Within r2SCAN-D4//ωB97X-D3(BJ), gas-phase negative ion formation via e⁻ + CF3COF → CF2CFO + F⁻ (parent molecule: trifluoroacetyl fluoride) (remark: not checked against measurements) is found to have a thermochemical threshold at 0 K of 1.43 eV.
Within CCSD(T)//ωB97X-D3(BJ), dissociative electron ionisation of an isolated CFI molecule giving neutral CI, F⁺ and 2 outgoing electrons is found to have a thermochemical threshold at 0 K of 22.19 eV.
the gas-phase ion-pair formation e⁻ + Ir(NMe2)2 → Ir(NMe2)⁺ + NMe2⁻ + e⁻ was studied in B2GP-PLYP-D3(BJ)//ωB97X-D3(BJ) (remark: not checked against measurements; a ground state's spin is unsure), where its thermochemical threshold at 0 K equals 10.22 eV.
the gas-phase ion-pair formation e⁻ + MoO2(NEtMe) → MoO2⁻ + NEtMe⁺ (rearranged) + e⁻ was studied in ωB97M-V//ωB97X-D3(BJ) (remark: not checked against measurements), where its thermochemical threshold at 0 K equals 6.93 eV.
dissociative electron attachment to gas-phase CFBrI2 yielding CFI2⁻ + Br was studied in r2SCAN-D4//ωB97X-D3(BJ) (remark: not checked against measurements), where its thermochemical threshold at 0 K equals -0.17 eV.
Within ωB97M-V//ωB97X-D3(BJ), the CF3⁺ + SbCl2 + 2e⁻ fragmentation channel of gas-phase Sb(CF3)Cl2 under electron impact (remark: not checked against measurements) is found to have a thermochemical threshold at 0 K of 11.22 eV.
Within ωB97M-V//ωB97X-D3(BJ), the gas-phase ion-pair formation e⁻ + BCl3(thf) → BCl3⁻ + THF⁺ + e⁻ (thf: tetrahydrofuran) (remark: not checked against measurements) is found to have a thermochemical threshold at 0 K of 9.59 eV.
gas-phase CuF⁺ production via e⁻ + CuF(NH2) → CuF⁺ + NH2 + 2e⁻ was studied in ωB97M-V//ωB97X-D3(BJ) (remark: not checked against measurements), where its thermochemical threshold at 0 K equals 12.94 eV.
Within PBE0-D3(BJ)//ωB97X-D3(BJ), the gas-phase dissociative electron attachment e⁻ + SnMe4 → SnMe3 + CH3⁻ (remark: not checked against measurements) is found to have a thermochemical threshold at 0 K of 2.97 eV.
the gas-phase dissociative ionization e⁻ + GaMe3(SMe2) → GaMe2(SMe2)⁺ + CH3 + 2 e⁻ was studied in B2GP-PLYP-D3(BJ)//ωB97X-D3(BJ) (remark: not checked against measurements), where its thermochemical threshold at 0 K equals 8.11 eV.
Within ωB97M-V//ωB97X-D3(BJ), gas-phase MoCl⁺ production via e⁻ + MoCl(NH2) → MoCl⁺ + NH2 + 2e⁻ (remark: not checked against measurements) is found to have a thermochemical threshold at 0 K of 11.35 eV.
the gas-phase electron-impact dissociative ionization B(PH3) + e⁻ → B⁺ + PH3 + 2e⁻ was studied in PBE0-D3(BJ)//ωB97X-D3(BJ) (remark: not checked against measurements; a ground state's spin is unsure), where its thermochemical threshold at 0 K equals 9.34 eV.